Simulation summary

Ag₂ZnGeTe₄ [I-4, No. 82]; r2SCAN+rVV10; lattice thermal conductivity in its best direction at 300 K by the Boltzmann equation in r2SCAN 1.28 W/(m K)
sodium indium oxide Na₃InO₃ [P-1, No. 2]; r2SCAN; lattice thermal conductivity in its best direction at 300 K by the Boltzmann equation in r2SCAN 3.32 W/(m K)
ordered Mg₀.₇₅Hg₀.₂₅S [P-43m, No. 215]; r2SCAN+rVV10; lattice thermal conductivity in its best direction at 300 K by the Boltzmann equation in r2SCAN 5.15 W/(m K)
ordered Mg₀.₈Cd₀.₂Te [I-4, No. 82], temperature: 300; r2SCAN; lattice thermal conductivity in its best direction at 300 K by the Boltzmann equation in r2SCAN 6.63 W/(m K); mean lattice thermal conductivity with one isotope of each element at 300 K by the Boltzmann equation in r2SCAN 6.63 W/(m K); share of the heat-carrying phonons' scattering that is by four-phonon collisions at 300 K by the Boltzmann equation in r2SCAN 15.5 %; free path beyond which half of the heat is carried at 300 K by the Boltzmann equation in r2SCAN 211.0 nm; lattice thermal conductivity along a at 300 K by the Boltzmann equation in r2SCAN 6.63 W/(m K); lattice thermal conductivity along b at 300 K by the Boltzmann equation in r2SCAN 6.63 W/(m K)
CuHgSI [Pna2₁, No. 33]; r2SCAN; lattice thermal conductivity in its best direction at 300 K by the Boltzmann equation in r2SCAN 0.43 W/(m K)
chalcopyrite MgSnP₂; r2SCAN+rVV10; lattice thermal conductivity in its best direction at 300 K by the Boltzmann equation in r2SCAN 20.36 W/(m K)
RbBSe₃ [P2₁/c, No. 14]; r2SCAN; lattice thermal conductivity in its best direction at 300 K by the Boltzmann equation in r2SCAN 0.86 W/(m K)
β-lead(II) oxide [Pbcm, No. 57]; r2SCAN+rVV10; lattice thermal conductivity in its best direction at 300 K by the Boltzmann equation in r2SCAN 7.22 W/(m K)
barium indium phosphide Ba₃In₂P₄ [C2/c, No. 15]; r2SCAN+rVV10; lattice thermal conductivity in its best direction at 300 K by the Boltzmann equation in r2SCAN 1.73 W/(m K)
chalcopyrite magnesium silicon phosphide; r2SCAN; lattice thermal conductivity in its best direction at 300 K by the Boltzmann equation in r2SCAN 26.69 W/(m K)
TeSe [P1]; r2SCAN+rVV10; lattice thermal conductivity in its best direction at 300 K by the Boltzmann equation in r2SCAN 2.54 W/(m K)
monoclinic Lu2O3 [C2/m]; r2SCAN; lattice thermal conductivity in its best direction at 300 K by the Boltzmann equation in r2SCAN 6.14 W/(m K); rise in the lattice thermal conductivity in r2SCAN at 300 K with one isotope of each element 0.02 %
scandium indium sulfide Sc₃InS₆ [I4₁/amd, No. 141], temperature: 300; r2SCAN; lattice thermal conductivity in its best direction at 300 K by the Boltzmann equation in r2SCAN 6.46 W/(m K); mean lattice thermal conductivity with one isotope of each element at 300 K by the Boltzmann equation in r2SCAN 6.27 W/(m K); share of the heat-carrying phonons' scattering that is by four-phonon collisions at 300 K by the Boltzmann equation in r2SCAN 5.1 %; free path beyond which half of the heat is carried at 300 K by the Boltzmann equation in r2SCAN 125.8 nm; lattice thermal conductivity along a at 300 K by the Boltzmann equation in r2SCAN 6.46 W/(m K); lattice thermal conductivity along b at 300 K by the Boltzmann equation in r2SCAN 6.46 W/(m K)
CaMg2P2 [P-3m1]; r2SCAN; lattice thermal conductivity in its best direction at 300 K by the Boltzmann equation in r2SCAN 8.64 W/(m K)
SiAsSe [P-1]; r2SCAN+rVV10; lattice thermal conductivity in its best direction at 300 K by the Boltzmann equation in r2SCAN 13.28 W/(m K)
mercury cadmium oxide HgCd₂O₃ [C2/m, No. 12], temperature: 300; r2SCAN; lattice thermal conductivity in its best direction at 300 K by the Boltzmann equation in r2SCAN 7.28 W/(m K); mean lattice thermal conductivity with one isotope of each element at 300 K by the Boltzmann equation in r2SCAN 5.63 W/(m K); share of the heat-carrying phonons' scattering that is by four-phonon collisions at 300 K by the Boltzmann equation in r2SCAN 8.3 %; free path beyond which half of the heat is carried at 300 K by the Boltzmann equation in r2SCAN 27.3 nm; lattice thermal conductivity along a at 300 K by the Boltzmann equation in r2SCAN 4.84 W/(m K); lattice thermal conductivity along b at 300 K by the Boltzmann equation in r2SCAN 5.14 W/(m K)
barium thorium sulfide Ba₂ThS₄ [Pbam, No. 55]; r2SCAN+rVV10; lattice thermal conductivity in its best direction at 300 K by the Boltzmann equation in r2SCAN 5.01 W/(m K)
lithium vanadium selenide Li₃VSe₄ [P-43m, No. 215]; r2SCAN+rVV10; lattice thermal conductivity in its best direction at 300 K by the Boltzmann equation in r2SCAN 1.00 W/(m K)
Ba₂(CN₂)F₂ [Cmce, No. 64], temperature: 300; r2SCAN; lattice thermal conductivity in its best direction at 300 K by the Boltzmann equation in r2SCAN 2.87 W/(m K); mean lattice thermal conductivity with one isotope of each element at 300 K by the Boltzmann equation in r2SCAN 2.53 W/(m K); share of the heat-carrying phonons' scattering that is by four-phonon collisions at 300 K by the Boltzmann equation in r2SCAN 17.5 %; free path beyond which half of the heat is carried at 300 K by the Boltzmann equation in r2SCAN 25.0 nm; lattice thermal conductivity along a at 300 K by the Boltzmann equation in r2SCAN 1.92 W/(m K); lattice thermal conductivity along b at 300 K by the Boltzmann equation in r2SCAN 2.79 W/(m K)
Sc6MoO12 [R-3]; r2SCAN; lattice thermal conductivity in its best direction at 300 K by the Boltzmann equation in r2SCAN 6.05 W/(m K)
Gd2S3-type scandium oxide; r2SCAN; lattice thermal conductivity in its best direction at 300 K by the Boltzmann equation in r2SCAN 6.40 W/(m K)
SrCaLaBiO6 [Pc]; r2SCAN+rVV10; lattice thermal conductivity in its best direction at 300 K by the Boltzmann equation in r2SCAN 2.83 W/(m K)
SiPN3 [Cc], temperature: 300; r2SCAN; lattice thermal conductivity in its best direction at 300 K by the Boltzmann equation in r2SCAN 119.85 W/(m K); mean lattice thermal conductivity with one isotope of each element at 300 K by the Boltzmann equation in r2SCAN 110.42 W/(m K); share of the heat-carrying phonons' scattering that is by four-phonon collisions at 300 K by the Boltzmann equation in r2SCAN 4.0 %; free path beyond which half of the heat is carried at 300 K by the Boltzmann equation in r2SCAN 290.9 nm; lattice thermal conductivity along a at 300 K by the Boltzmann equation in r2SCAN 101.99 W/(m K); lattice thermal conductivity along b at 300 K by the Boltzmann equation in r2SCAN 107.16 W/(m K)
lithium silver sulfide Li₃AgS₂ [Ibam, No. 72]; r2SCAN; lattice thermal conductivity in its best direction at 300 K by the Boltzmann equation in r2SCAN 3.54 W/(m K); rise in the lattice thermal conductivity in r2SCAN at 300 K with one isotope of each element 1.6 %